Task: estimate the r²SCAN+D4 result for the point defect Si_Al in tetragonal Ag4 Al1 La5 in P4/mmm, no. 123 (1 in 4).
Answer: average DOS within approximately ±0.4 eV of the Fermi level 0.892 states/eV per atom